First-principles data

Sr2AlRuO6 [I4/mmm]; DFT-r2SCAN; volume per atom 11 Å³ per atom